Calculated properties

Within r²SCAN+rVV10, orthorhombic ordered AgTe0.5Se0.5S (space group #36) is found to have a hole mass (along a) of 0.65 m_e, a hole mass (along c) of 1.6 m_e and a hole mass (along b) of 1.9 m_e.

Within HSE, monoclinic Rb3La2PuTe6 (rubidium lanthanum plutonium telluride) (space group #12) is found to have a computed band gap of 1.95 eV.